Calculated properties

optB88-vdW run on disilver oxide (Pnma) finished: density of states within about 0.4 eV of the Fermi level = 0.243 states/eV per atom
DFT (PBEsol) run on ScGaAlN₃ (P3m1), +5.4% shear, axes [0001] and [11-20] finished: energy relative to the unstrained cell = 10.36 meV/atom, shear stress = 6.287 GPa